Simulation summary

formula & symmetry & system & lab value & method & remark & result \\
\hline
TaSb₂VO₁₀ & Amm2 & - & - & DFT-PBEsol & - & hole eff. mass (directional harmonic avg.) 2.027 m_e \\
ZnPb₂Se₃ & P3m1 & - & - & GLLB-SC & - & hole eff. mass (directional harmonic avg.) 0.602 m_e \\
AlFeN₂O₈ & C2 & - & - & DFT-PBE & doubtful & hole eff. mass (directional harmonic avg.) 3.386 m_e \\
Mo2Se3Te & P3m1 & - & - & DFT-PBEsol & - & hole eff. mass (directional harmonic avg.) 1.254 m_e \\
potassium triselenide (K₂Se₃) & Cmc2₁ & - & - & DFT-PBE & - & hole eff. mass (directional harmonic avg.) 1.417 m_e \\
CdCsClI₂ & Pmmm & +1% biaxial (010) strain at constant perpendicular cell length & - & DFT-PBE & doubtful & hole eff. mass (directional harmonic avg.) 0.656 m_e \\
SrCaTi2O6 & P4mm & on the lattice of SrPbTi2O6 & - & PBE+U & doubtful & hole eff. mass (directional harmonic avg.) 1.408 m_e \\
YAlInN3 & P3m1 & - & - & PBE+rVV10L & - & hole eff. mass (directional harmonic avg.) 0.672 m_e \\
zinc telluride (ZnTe) & P6₃mc & uniaxial strain ∥ [11-20]: +1.5% & unstrained ZnTe (zincblende, F-43m): hole mass 0.6 m_e & DFT-PBEsol & - & hole eff. mass (directional harmonic avg.) 0.194 m_e; strain energy 1.111 meV atom⁻¹; uniaxial stress (tension positive) 0.982 GPa \\
YLaGeI₂ & - & two-dimensional (2D) nanosheet, both in-plane lattice constants changed by +1.5% & - & PW91+SOC & - & hole eff. mass (directional harmonic avg.) 0.444 m_e \\
Pb2Cd3S4Se & Imm2 & -0.75% biaxial strain in the (001) plane & - & rev-vdW-DF2 & - & hole eff. mass (directional harmonic avg.) 0.835 m_e \\
ordered ZnS₀.₆₂₅Se₀.₃₇₅ & P3m1 & - & - & vdW-DF-cx & - & hole eff. mass (directional harmonic avg.) 0.378 m_e \\
ReO3-type tungsten trioxide & - & uniaxial strain ∥ [001]: -4.5% & - & DFT-PBEsol & doubtful & hole eff. mass (directional harmonic avg.) 1.681 m_e \\
GeAl₂O₄ & Fd-3m & - & - & DFT-PBEsol & doubtful & hole eff. mass (directional harmonic avg.) 1.180 m_e \\
ZrSi₇C₈ & P3m1 & - & - & WC & - & hole eff. mass (directional harmonic avg.) 0.913 m_e \\
Ga₃PAs₂ & P6₃mc & +1.6% biaxial (10-10) strain at constant perpendicular cell length & - & DFT-PBEsol & - & hole eff. mass (directional harmonic avg.) 0.097 m_e; strain energy 5.480 meV atom⁻¹; average in-plane normal stress (+ tensile, − compressive) 2.733 GPa \\
ordered BeZnS₁.₅Se₀.₅ & P3m1 & - & - & DFT (LDA) & - & hole eff. mass (directional harmonic avg.) 0.484 m_e \\
Zr₂PbBaO₆ & Pmm2 & +3% (001) biaxial strain & - & rSCAN & doubtful & hole eff. mass (directional harmonic avg.) 1.624 m_e \\
ordered Cd₀.₅Zn₀.₅S₀.₅Se₀.₅ & P3m1 & +3% biaxial (11-20) strain at constant perpendicular cell length & - & GLLB-SC & - & hole eff. mass (directional harmonic avg.) 0.396 m_e \\
GeSi2O6 & C2 & -0.8% uniaxial strain along [001] & - & DFT (LDA) & doubtful & hole eff. mass (directional harmonic avg.) 3.110 m_e \\
A-type yttrium oxide & P-3m1 & +1% biaxial (0001) strain at constant perpendicular cell length & - & revPBE & - & hole eff. mass (directional harmonic avg.) 0.937 m_e; strain energy 2.508 meV atom⁻¹; average in-plane normal stress (+ tensile, − compressive) 3.406 GPa \\
SnZnO2 & P4mm & - & - & LDA (VWN) & doubtful & hole eff. mass (directional harmonic avg.) 1.003 m_e \\
CuLiNa₆S₄ & C2/m & - & - & revPBE & doubtful & hole eff. mass (directional harmonic avg.) 2.562 m_e \\
Ti₂AlCuO₆ & R3 & -1.5% (0001) biaxial strain & - & DFT-PBEsol & doubtful: two programs disagree under PBEsol & hole eff. mass (directional harmonic avg.) 3.701 m_e \\